DFT results

According to HSE06, Ag1 Cl6 Cs2 Ir1 (Fm-3m, No. 225) has a calculated minimum vertical gap between the valence and conduction bands of 2.18 eV.
At the r2SCAN+U+V (U and V by linear response) level, Cl6 Cr1 Mn2 (Pnnm, No. 58) (element: Cr) shows a largest magnetic moment on any atom calculated with r2SCAN+U+V of 4.51 μB.